First-principles data

Formula & Space group & System & Functional & Remark & Result \\
\hline
monoclinic Cd1 Hg4 Se2 Te4 Zn1 & C2, No. 5 & - & PBEsol & doubtful: it relaxed to a cell whose proportions differ from the given one's by over 8% & average volume per atom 27.9 Å3/atom \\
AgPd2Zn & Fm-3m & on the lattice of MgPd2Zn & optB88-vdW & - & density of states N(E) averaged over approximately E$_{F}$ ± 0.2 eV 0.212 states/eV per atom; average v$_{F}$ 8.761 10⁵ m/s \\
hexagonal Ga1 Nb1 Zn1 & P6$_{3}$/mmc, No. 194 & - & r²SCAN & - & average volume per atom 15.5 Å3/atom \\
MgCdSe2 & Amm2 & - & r²SCAN & - & polycrystalline shear wave velocity 1.578 km s⁻¹; θ$_{D}$ from elastic constants 171.8 K \\
trigonal Sb2 Sr1 Zn2 & P$\bar{3}$m1, No. 164 & -1.2% axial strain in the [1$\bar{1}$00] direction & r²SCAN & - & energy relative to the unstrained structure 0.795 meV atom⁻¹; uniaxial stress (+ tensile, − compressive) -0.952 GPa \\
AgAuIn2S4 & P2221 & - & LDA & doubtful: it includes the strain energy of another functional's geometry & enthalpy of formation -0.46 eV/atom \\
SrCuO2 & Cmcm & -1% uniaxial strain along [010] & HISS & - & magnetic moment 0.25 Bohr magnetons per atom \\
MgCd2HgSe4 & P3m1 & - & PBEsol+D3 & - & average volume per atom 27.3 Å3/atom \\
Ni2RhAl3 & P3m1 & - & PBEsol & - & enthalpy of formation -0.32 eV/atom \\
trigonal Al1 As2 In2 P1 & P3m1, No. 156 & at 6 GPa & HSE06 & - & calculated min. direct gap 1.643 eV; hole effective mass (harmonic mean over directions) 0.226 m₀ \\
monoclinic C1 Ga1 Re2 & C2/m, No. 12 & - & PBEsol & - & density of states N(E) averaged over approximately E$_{F}$ ± 0.2 eV 0.537 states/eV per atom; relative total energy (P63/mmc phase taken as zero) -14.72 meV atom⁻¹ \\
Ru2Ni3Al3Si2 & Amm2 & +3% biaxial strain in the (001) plane & HISS & - & calculated VBM–CBM gap 0.00 eV \\